crystal, symmetry, functional, remark, net magnetic moment [μB per atom]
PbTcI2Cl4, #2, r2SCAN+rVV10, -, 0.00
nickel vanadium oxide NiV2O6, #162, PBE, -, 0.00
Li5Co2Cr3O10, P-1, PBE, -, 0.15
CrO2H, R-3m, r²SCAN, -, 0.00
cesium rubidium bromide Cs4RbBr5, #71, HSEsol, -, 0.00
Li3SCl, #161, r²SCAN, -, 0.00
bismuth titanium oxide Bi2TiO5, #36, PBE, -, 0.00
CaMn2O4, C2221, r2SCAN+U+rVV10, -, 0.00
triclinic K2Mo4O13, -, r2SCAN+rVV10, -, 0.00
potassium tantalum sulfide KTaS3, #11, r2SCAN+rVV10, -, 0.00
cesium silver copper selenide CsAgCu2Se2, #162, PBE, -, 0.00
GdPd2Bi, Fm-3m, PBE, -, 0.00
Sm-Cd compound SmCd3, #166, r²SCAN, 4f moments left out, 0.00
double perovskite Sr2CaUO6, -, r²SCAN, -, 0.00
mercury vanadium oxide HgV2O6, #12, r2SCAN+rVV10, -, 0.00
cesium gold sulfide CsAu3S2, #166, HSEsol, -, 0.00